gaseous TaH2F3, name: trifluorodihydridotantalum | r2SCAN-D4//ωB97X-D3(BJ) (remark: not checked against measurements) | vertical ionization energy 11.55 eV | adiabatic ionization energy (the cation is rearranged) 8.94 eV | vertical electron affinity 0.54 eV | adiabatic electron affinity 1.21 eV | anion vertical detachment energy 2.25 eV
am-InGaZnO4, O atom (bonded to 2 In and 2 Zn; 3.52 Å from the defect) at an O vacancy holding one H (charge +1; as H on metal; the missing O was bonded to 2 In, 1 Ga and 1 Zn; nearest metals Ga at 1.7 Å, In at 2.4 Å, Zn at 2.6 Å, In at 2.8 Å and Zn at 3.2 Å) | DFT-r2SCAN (remark: such values missed their lab check; a learned potential made the glass) | quadrupole coupling C_Q of ¹⁷O -3.12 MHz | field-gradient asymmetry η 0.44
dissociative electron attachment to gas-phase CFCl2I yielding CFClI⁻ + Cl | r2SCAN-D4//ωB97X-D3(BJ) (remark: not checked against measurements) | thermochemical threshold energy at 0 K 0.73 eV
amorphous phase of In-Ga-Zn-O with 5:1:6 cation stoichiometry, O atom (of those within 4 Å) whose 1s level changes most at interstitial H (charge -1) | r2SCAN ΔSCF (remark: not checked against measurements; a learned potential made the glass; some sites include a lasting rearrangement of the glass; most sites probably have a lower form) | scatter (1σ) of the core-level O 1s binding-energy shift (over 16 sites) 0.39 eV
OH-terminated amorphous Al2O3 (7.2 OH nm⁻²), reaction O-H* + MoOCl4 → O-MoOCl3* + HCl at a full inhibitor layer of aniline (bound by aniline + OH* → C6H6N* + H2O; 4.5 per nm²), less one molecule per cell,, A = 1.11 nm², P = 10 Pa | transition-state theory on rev-vdW-DF2//r2SCAN+rVV10 (remark: not checked against measurements; from a constrained structure, not a true saddle; one patch of a glass that a learned potential made; the slab has a lower form; the true top may be higher; with estimated vibrations) | log10 of the net rate per site in s⁻¹, ignoring competing reactions (250 °C) -9.1 | log10 of the net rate per site in s⁻¹, ignoring competing reactions (400 °C) -7.2 | log10 of the net rate per site in s⁻¹, ignoring competing reactions (550 °C) -5.9
dissociative electron attachment to gas-phase LaCl3 yielding LaCl2⁻ + Cl | PBE0-D3(BJ)//ωB97X-D3(BJ) (remark: not checked against measurements) | thermochemical threshold energy at 0 K 4.11 eV
sulfur adatom on free-standing single-layer 1T-PtS2 | DFT-HSE06 (remark: such values missed their lab check) | transition level above valence band (+1/0) -0.01 eV | transition level below conduction band (+1/0) 2.70 eV | transition level relative to the vacuum level (+1/0) -7.03 eV
polar orthorhombic (Pca21) HfO2 with Sn on 3.12% of the cation sites, stress-free, one quasi-random Hf31SnO64 cell | DFT-r2SCAN (remark: not checked against measurements) | Hill bulk modulus 214 GPa | Hill shear modulus 116 GPa